Simulation summary

compound  symmetry  system  functional  remark  result
(11-20) Cd3ZnS2Te2 surface  P3m1  10.7 Å thick film  N12-SX  -  calculated lowest direct band-gap energy E_dir 2.190 eV
Cs4Au2AsP  Amm2  -  DFT (r2SCAN)  -  electron band mass 0.42 m0
(110) SrMg2Bi2 surface  C2/m  9.0 Å thick film  HISS  -  calculated band gap 1.35 eV
(010) KSnH surface  P21/m  9.2 Å thick film  sX-LDA  doubtful: it includes the strain energy of another functional's geometry  surface formation energy 0.48 J m-2
Ca2Mg3ZnIn  P-1  -  PET-MAD-S 1.6 (machine-learned potential)  -  heat of formation -0.26 eV/atom
La6IrO12  R-3  neutral missing oxygen atom (next to 4 La), supercell size: 38 atoms, reference: pure elements  DFT (r2SCAN)  -  ΔEf 2.69 eV
(11-20) Sc2HfIr2 surface  P-3m1  4.5 Å thick film  DFT (r2SCAN)  -  E_vac − EF 3.54 eV
Ba3GeO  Pnma  (001) surface, 11.2 Å film  hybrid DFT (HSE06)  -  electron affinity χ 1.49 eV
Zn3Al  R-3m  (11-20) surface, 7.0 Å film  SevenNet-0 (machine-learned potential)  -  surface formation energy 0.74 J m-2
Pt2AuCu  P63/mmc  zinc-on-copper substitution, 25% Zn doping  AM05  -  electronic density of states near the Fermi level (within about 0.4 eV) 0.569 states/eV per atom
(100) CrIr2Rh surface  Ama2  8.5 Å thick film  MS-B86bl  -  electronic density of states near the Fermi level (within about 0.2 eV) 1.086 states/eV per atom; spin polarization near the Fermi level 21.53 %; largest on-site spin moment 2.916 μB
(100) HfAuN surface  Pmmn  9.2 Å thick film  DFT-PBEsol  -  E_vac − EF 3.97 eV
In6NPAs4  Pm  neutral As interstitial, 24-atom cell, from the pure elements  PET-OMat-S (machine-learned potential)  -  ΔEf 1.03 eV
Cr3N2  -  (0001)-oriented film, ~7 Å thick, outermost N replaced by P  DFT (r2SCAN)  -  calculated band gap 0.00 eV
LaScPd2  P4/mmm  -  MACE-MPA-0 (machine-learned potential)  -  C44 22.07 GPa; Hill-averaged Poisson ratio 0.344; longitudinal wave speed cL in a polycrystal 3.672 km s⁻¹; transverse elastic wave velocity in the polycrystal 1.792 km s⁻¹; ΘD (elastic) 216.6 K
MoPt2Se2S3Te  P1  -  rev-vdW-DF2  -  enthalpy of mixing ΔH_mix from the Cm end members MoPt2Se5Te and MoPt2S5Te -1.406 meV/atom
alpha-Ge3N4  -  chromium-on-germanium substitution (site 2 of 2), 1 out of 12  DFT (r2SCAN)  doubtful: two programs disagree under PBEsol  largest on-site spin moment 1.633 μB
Pt2Ga2Al  P-3m1  -  rev-vdW-DF2  doubtful: it includes the strain energy of another functional's geometry  heat of formation -0.69 eV/atom
HfSnPtSe6  -  two-dimensional structure  HSEsol  -  calculated maximum gap around the Fermi energy 1.570 eV; calculated energy gap between occupied and unoccupied states 1.570 eV
In4Ga4SSe7  P1  neutral missing gallium atom (site 1 of 4), simulation box of 32 atoms  r2SCAN+D3(BJ)  -  calculated maximum gap around the Fermi energy 0.866 eV; calculated energy gap between occupied and unoccupied states 0.000 eV
HfMoZr2Se8  C2/m  -  rev-vdW-DF2  -  electronic density of states near the Fermi level (within about 0.4 eV) 0.487 states/eV per atom
Ca2AgAu3Si2S8  P2  -  PET-OMAD-S (machine-learned potential)  doubtful: the cell and its end members may not have kept one structure  enthalpy of mixing ΔH_mix from the I222 end members CaAu2SiS4 and CaAg2SiS4 7.456 meV/atom
Sr2Ga3Al  P-6m2  neutral native aluminum interstitial, simulation box of 24 atoms  rMGGAC  -  electronic density of states near the Fermi level (within about 0.4 eV) 0.396 states/eV per atom
Pt2Pd3Cu  P4/mmm  -  DFT-PBEsol  -  electronic density of states near the Fermi level (within about 0.2 eV) 1.548 states/eV per atom